First-principles data

* bismuth sulfide [P2_1/m]: r2SCAN elastic Debye temperature θD 145.5 K
* KNa2P [R3m]: PBEsol ΔEf -0.3 eV per atom
* Mo3VS8 [P-6m2], +1.5% biaxial strain in the (0001) plane, other dimensions held: HSE06+D3(BJ) largest on-site spin moment 1.144 μB
* BaLaFeHfO6 [I-4]: PBEsol (remark: not the ground state; doubtful) average electron effective mass 1.49 m0